## Si(100)-2×1 fully terminated by H–Si–Si–H dimers, reaction Si-H* + In(acac)3 → Si-In(acac)2* + Hacac (ligand exchange on a hydrogen-ended surface), periodic cell with a 1.18 nm² cross section
RPBE//r²SCAN+rVV10 results
remark: not checked against measurements; crowded by its periodic images
activation energy from the adsorbed state: 2.33 eV
E(TS) − E(separated reactants): 2.95 eV
reverse barrier from the adsorbed products: 1.67 eV
overall energy barrier including desorption (largest rise from any state to a subsequent one): 2.95 eV

## a-SiO₂ with a low mass density, reaction Si-O + H2 → Si-H + H-O of one molecule with one Si-O bond, via the lowest-energy TS located among the bonds studied
rev-vdW-DF2 on r²SCAN+rVV10 geometries results
remark: barely checked against measurements; the glass is a bond-switching model; probably about 0.2 eV too low, to judge by coupled cluster on molecules
E_act with respect to the molecule's most favorable state next to the bond: 2.06 eV

## Ge(111) surface with each topmost Ge atom bonded to one F atom, etch step (*Ge)2GeF2 + H2O(g) → (*Ge)GeF2(OH) + *GeH (H2O breaking the Ge-Ge back bond; once the site has reacted with 1 F2), periodic slab with a lateral area of 1.25 nm²
RPBE//r²SCAN+rVV10 results
remark: r2SCAN+rVV10 missed its lab check on barriers; an adsorbed atom starts beneath the surface
activation energy from the adsorbed state: 1.17 eV
ΔE‡ measured from the separated reactants: 1.09 eV
Ea,rev: 0.43 eV

## β-Si₃N₄(0001) (NH₂: 6.0 nm⁻², NH: 6.0 nm⁻²), etch step (*N)SnF3 + HCl(g) → *NH + SnClF3(g) (HCl breaking the last Sn-N back bond; once the site has reacted with 2 HF; Sn in place of the reacting Si atom; the site also has a dative bond to *NH; the site also has a dative bond to *NH2), periodic slab with a lateral area of 1.50 nm²
RPBE//r²SCAN+rVV10 results
remark: r2SCAN+rVV10 missed its lab check on barriers; a higher saddle may lie on the way; a proton is already shared or passed in the adsorbed state; the saddle covers only a later part of the step
activation energy from the adsorbed state: 1.16 eV